Bi4O7 (#2), (-112) surface; r2SCAN meta-GGA (remark: perhaps lowered by a distortion); surface energy γ: 0.65 J/m2
Ga3AlN4 (#6), (011) surface; r2SCAN meta-GGA; surface energy γ: 2.01 J/m2
AgMgInSe3 (#8), (010) surface; r²SCAN+rVV10; surface energy γ: 0.50 J/m2
Zn2Sn2SbP3 (#5), (110) surface; r2SCAN meta-GGA (remark: may be polar); surface energy γ: 0.70 J/m2
Mo5Mn (#123), (116) surface; r2SCAN meta-GGA; surface energy γ: 2.92 J/m2
W3Al2C (#213), (110) surface; r2SCAN meta-GGA; surface energy γ: 2.17 J/m2
BaGa2O4 (barium gallate) (#173), (11-21) surface; r2SCAN meta-GGA; surface energy γ: 1.27 J/m2
YNiZn (#189), (10-10) surface, no spin; r2SCAN meta-GGA; surface energy γ: 1.39 J/m2
La3Lu2Ga3O12 garnet, (110) surface; r2SCAN meta-GGA (remark: perhaps lowered by a distortion); surface energy γ: 1.75 J/m2
In2AlAs3 (#119), (001) surface; r2SCAN meta-GGA; surface energy γ: 0.82 J/m2
TiMoN2 (#194), (10-10) surface; r2SCAN meta-GGA; surface energy γ: 1.28 J/m2
RbAuS (#63), (010) surface; r²SCAN+rVV10; surface energy γ: 0.37 J/m2
Sr2Ag3Al (#8), (11-2) surface; r2SCAN meta-GGA; surface energy γ: 0.67 J/m2
MgHg7O8 (#156), (11-22) surface; r2SCAN meta-GGA; surface energy γ: 0.33 J/m2
Ag2HgSnTeS3 (#1), (100) surface; r2SCAN meta-GGA (remark: perhaps lowered by a distortion); surface energy γ: 0.27 J/m2
Pb3GeO5 (P21), (100) surface; r²SCAN+rVV10; surface energy γ: 0.58 J/m2